First-principles data

bare C54-phase TiSi2(001), surface Ti atom (bonded to 8 Si; 0.1 Å below the surface's top heavy atom; one of 8 alike) | r²SCAN+rVV10 (remark: the thin slab distorts; the surface is metastable, as it has a lower form) | shortest Ti-Si bond distance 2.51 Å | d_max(Ti–Si) 2.86 Å